DFT results

We ran LDA on the (100) facet of NaIO₃ (Pnma) (film 9.6 angstroms in thickness) and found that its calculated band-gap energy is 3.4 eV.
We ran vdW-DF-cx on a Hg dopant on a Cu site (site 2 of 2) in famatinite-type Cu₃SbSe₄ (1-in-12 replacement) and found that its near-Fermi-level density of states (DOS, window half-width ≈ 0.4 eV) is 0.383 states/eV per atom.
We ran rSCAN on the (100) facet of CoSb2-type RhP₂ (film 5.3 angstroms in thickness) (remark: doubtful: it includes the strain energy of another functional's geometry) and found that its γ_surf is 1.2 J/m².
We ran HSE06 on a neutral Pd interstitial in SrPd3Au2 (P6/mmm) (36-atom cell, from the pure elements) (remark: doubtful: it includes the strain energy of another functional's geometry) and found that its E_form is 0.3 eV.
When a neutral Pt vacancy (site 1 of 5) in Sc₃HfPt₁₂ (P4/mmm) (32-site supercell, all Δμ = 0 relative to the elemental phases) is calculated with LAK (remark: doubtful: it includes the strain energy of another functional's geometry), the E_form is 1.7 eV.
We ran r²SCAN on the (110) facet of Zr₂FeIn (P4/mmm) (film 4.4 angstroms in thickness) (remark: doubtful) and found that its γ_surf is 1.5 J/m².
When ZrTiZnGa (I-4m2) is calculated with r2SCAN+SOC, the near-Fermi-level density of states (DOS, window half-width ≈ 0.4 eV) is 0.720 states/eV per atom.
When a neutral Pt vacancy (next to 4 Mg and 8 Pt) in MgPt₆Al (P4/mmm) (periodic cell with 32 atoms) is calculated with AM05, the near-Fermi-level density of states (DOS, window half-width ≈ 0.4 eV) is 0.693 states/eV per atom.
When Ni₅GaSe₈ (I-4m2) is calculated with r²SCAN, the unit cell dimension a is 7.148 Å and the c-axis lattice parameter is 10.10 Å.
We ran HSE06 on AuCuIn2Sn4 (P3m1) and found that its near-Fermi-level density of states (DOS, window half-width ≈ 0.4 eV) is 0.407 states/eV per atom.
When Ga₂In₂P₃As (Cmm2) is calculated with PBEsol, the shear modulus (VRH average) is 38.48 GPa, the Young's modulus (Voigt–Reuss–Hill average) is 97.80 GPa, the Voigt-Reuss-Hill Poisson ratio ν_VRH is 0.271, the empirical-model Hv is 5.810 GPa, the aggregate compressional wave velocity VP is 5.057 km/s and the polycrystalline transverse sound velocity is 2.835 km/s.
We ran r2SCAN+SOC on the (100) surface of Hf3Al2 (P42/mnm) (3.7 Å film) and found that its near-Fermi-level density of states (DOS, window half-width ≈ 0.2 eV) is 1.154 states/eV per atom.
When a neutral In vacancy in Ti₃In (Pm-3n) (32-atom cell, Ti-rich growth conditions) is calculated with PET-MAD-S 1.6 (machine-learned potential), the E_form is 2.4 eV.
We ran vdW-DF3-opt2 on the (110) surface of Sc2HfIr3 (P4/mmm) (4.4 Å film) (remark: doubtful) and found that its near-Fermi-level density of states (DOS, window half-width ≈ 0.2 eV) is 0.615 states/eV per atom.
When BaCaMg2P2H2 (Imma) is calculated with AM05, the harmonic average of the effective mass of holes over crystal directions is 0.963 m_e.
When a (110) thin film of GaAlGe (slab thickness of about 11 Å, indexed in the ordered cell, Al atoms nearest the surface replaced with In) is calculated with MS0, the near-Fermi-level density of states (DOS, window half-width ≈ 0.2 eV) is 0.415 states/eV per atom.
When the (10-11) facet of FeCo₂Ni₂ (R-3m) (film 4.2 angstroms in thickness) is calculated with PBEsol, the electron work function is 4.8 eV.
When an Ag dopant on a Ni site in Ta₂NiAl₃ (R-3m) (1-in-4 replacement) is calculated with r2SCAN+SOC, the near-Fermi-level density of states (DOS, window half-width ≈ 0.4 eV) is 0.448 states/eV per atom.
We ran r²SCAN on the (0001) surface of Ir2CuAl4 (R-3m) (13.3 Å film) (remark: doubtful: the k-mesh, or the interpolation on it, may be too coarse) and found that its near-Fermi-level density of states (DOS, window half-width ≈ 0.2 eV) is 0.209 states/eV per atom.
We ran PBEsol on the (110) facet of Ba₃LaAg₄ (P4/mmm) (film 11.1 angstroms in thickness) and found that its electron work function is 2.4 eV.
We ran HISS on a 2D form of RhPCl₂ (P3m1) (thickness of 2 layers) (remark: doubtful) and found that its ionization energy is 8.3 eV.
When BeHg3Te4 (P-43m) is calculated with r²SCAN, the aggregate compressional wave velocity VP is 3.044 km/s, the polycrystalline transverse sound velocity is 1.556 km/s and the ΘD (elastic) is 163.8 K.
When Cu₃Al₄ (R3m) is calculated with HSE06, the near-Fermi-level density of states (DOS, window half-width ≈ 0.2 eV) is 0.252 states/eV per atom.
When the (110) facet of LaAgZn₂ (Fm-3m) (film 7.2 angstroms in thickness) is calculated with r²SCAN, the near-Fermi-level density of states (DOS, window half-width ≈ 0.2 eV) is 0.825 states/eV per atom.
We ran PBEsol on Mn₃Fe₃PtNi (P4mm) and found that its magnetization M is 0.7 μ_B/atom.
We ran PBEsol on Rb₂KTa₂NbO₉ (P3m1) (remark: doubtful) and found that its harmonic average of the effective mass of holes over crystal directions is 1.455 m_e.
When the (010) facet of Sc₃BiS₆ (P2₁/m) (film 5.6 angstroms in thickness) is calculated with r²SCAN, the γ_surf is 0.8 J/m².
When a vanadium dopant on a Ta site in TaSnSe₂ (P6₃/mmc) (1-in-8 replacement) is calculated with r²SCAN, the near-Fermi-level density of states (DOS, window half-width ≈ 0.4 eV) is 0.398 states/eV per atom.
When NbCo₄Ag (F-43m) is calculated with PET-OMat-S (machine-learned potential), the aggregate compressional wave velocity VP is 5.290 km/s, the polycrystalline transverse sound velocity is 2.741 km/s and the ΘD (elastic) is 390.6 K.
We ran PBEsol on NiLi₆ (C2/m) and found that its cell volume per atom is 16 Å3/atom.
We ran HSEsol on the (010) surface of SrMgZn2F8 (Cmmm) (10.6 Å film) and found that its calculated min. direct gap is 6.537 eV.
We ran r2SCAN+rVV10 on a S dopant on a Br site (5-fold site) in K₂NiBr₅ (P4/mmm) (1-in-20 replacement) (remark: doubtful: the cells may differ in a second way, such as a distortion that only some of them made, so their differences needn't come from the stated change) and found that its near-Fermi-level density of states (DOS, window half-width ≈ 0.4 eV) is 0.252 states/eV per atom, its spin polarisation near the Fermi level is 12.01 %, its total magnetic moment per cell is 3.073 Bohr magnetons and its largest local magnetic moment (spin contribution) is 1.171 Bohr magnetons.